With DFT (PBEsol), we obtain for orthorhombic Rb$_{4}$HICl$_{2}$ (Cmmm) a compression modulus of 13 GPa.

Calculations on TiGe3C4 (P3m1) with PET-OMAD-S (machine-learned potential) yield a compression modulus of 172 GPa.

Calculations on rhombohedral AgGeP (R3m) with PET-OMAD-S (machine-learned potential) yield a compression modulus of 62 GPa.

Calculations on tetragonal Nb$_{3}$Mn$_{2}$Fe (P4/mmm) with DFT (PBEsol) yield a compression modulus of 233 GPa.